Within DFT-PBEsol, In2Ti3Hf3B (#189) is found to have a formation energy of -0.26 eV/atom. Within DFT-r2SCAN, LaHfN2 (P63/mmc) is found to have a formation energy of -1.62 eV/atom. TaNaN2 (#166) was studied in DFT-r2SCAN, where its formation energy equals -1.12 eV/atom. TaTiZrLiC2S2 (#160) was studied in DFT-r2SCAN, where its formation energy equals -1.28 eV/atom.